DFT results

## cluster of 3 indium atoms on an octahedrally coordinated (1T) HfS₂ monolayer, energetically preferred flat adsorption geometry
r2SCAN+rVV10 results
shortest In-In bond length in the cluster: 3.83 angstrom
minimum distance to surface S atoms: 2.79 angstrom
sum of the Bader charges of the cluster atoms: 1.98 e
net spin magnetisation of the cluster by Hirshfeld partitioning: 0.0 Bohr magnetons
binding energy of the cluster to the surface, relative to the free cluster in the same frozen geometry (positive if bound): 4.63 eV